DFT results

magnesium oxide, Mg-site Pt, charge +1, spin 1/2, about D4h symmetry, nucleus: Mg with 6 O at 2.02 to 2.11 Å, 4.28 Å from the atom with the most spin, mean of 2 alike | r²SCAN on HSE06 geometries (remark: the isotropic part lacks core polarization) | ²⁵Mg isotropic hyperfine coupling constant: -5.73 MHz | b(²⁵Mg) = (A∥ − a)/2: -0.67 MHz